Computed values

We ran r²SCAN+rVV10 on the band of the bend of SiH bonded to two Cl and Si (the lower in wavenumber of 2 such; one mode per cell) at the reacting site after the step SiHCl3(g) → SiHCl2* + Cl* (at two bonded surface atoms (bare Si and bare Si)) on otherwise H-covered Si(110) (1.3 nm² cell) (remark: the product may have lower forms) and found that its harmonic wavenumber is 755 cm-1 and its harmonic wavenumber with D in place of H is 572 cm-1. When C on Si's site next to O on C's site in 4H-SiC (space group P63mc) (4H polytype, charge +2, Cs symmetry, local vibrational mode: the 2nd highest of 2) is calculated with RPBE at r²SCAN's lattice (remark: may lie within the host's longitudinal optical band), the harmonic wavenumber is 1017 cm-1. When gaseous H2S (name: hydrogen sulfide) is calculated with ωB97X-D3(BJ), the harmonic wavenumber (mode 1 of 3 in ascending order) is 1228 cm-1, the harmonic wavenumber (mode 2 of 3 in ascending order) is 2763 cm-1 and the harmonic wavenumber (mode 3 of 3 in ascending order) is 2776 cm-1. We ran PBEsol on the band of the O-H stretch of hydrogen-bonded OH bonded to Si (one mode per cell) at the reacting site before the step O-H* + O-MoCl4* → (O)2MoCl3* + HCl (earlier: MoCl5 binds at O-H and loses Cl as HCl) on OH-terminated amorphous SiO₂ (4.1 OH nm⁻²) (1.5 nm² cell) (remark: such values missed their lab check in r2SCAN+rVV10; one small patch, and a learned potential made the glass) and found that its harmonic wavenumber is 3513 cm-1.